Simulation summary

wurtzite silicon carbide, +1.6% isotropic strain within the (10$\bar{1}$0) plane by PBE+D3 → hole effective mass (harmonic mean over directions) 0.657 m_0, strain energy 8.786 meV/atom, average in-plane stress (tensile positive) 8.313 GPa [experiment: unstrained SiC (6H, P63mc): hole mass = 1 m_e (single overall value)]
rhombohedral Sc$_2$InGaO$_6$ (R3), uniaxially strained by +3% along [1$\bar{1}$00] by DFT-LDA (remark: doubtful) → hole effective mass (harmonic mean over directions) 1.851 m_0
cubic barium titanate (Pm$\bar{3}$m), under biaxial strain of +2.4% in the (001) plane, other dimensions fixed by GGA-PBE (remark: doubtful) → hole effective mass (harmonic mean over directions) 1.220 m_0
tetragonal Pb$_2$SnTiO$_6$ (P4/mmm) by r²SCAN → hole effective mass (harmonic mean over directions) 0.515 m_0
tetragonal HfWO$_5$ (I4mm), fixed TiWO$_5$ cell by GGA-PBE (remark: doubtful) → hole effective mass (harmonic mean over directions) 1.545 m_0
CdHgZnTe3 (Imm2), +1.5% biaxial strain in the (001) plane by r²SCAN → hole effective mass (harmonic mean over directions) 0.138 m_0, strain energy 1.980 meV/atom, average in-plane stress (tensile positive) 0.657 GPa
In2GaP3 (P3m1), +0.75% uniaxial strain along [0001] by GGA-PBEsol → hole effective mass (harmonic mean over directions) 0.135 m_0, strain energy 0.506 meV/atom, longitudinal stress in uniaxial tension (+) or compression (−) 0.914 GPa
SbFeO2F2 (C2/c), +2% biaxial strain in the (100) plane by GGA-PBEsol (remark: doubtful) → hole effective mass (harmonic mean over directions) 0.994 m_0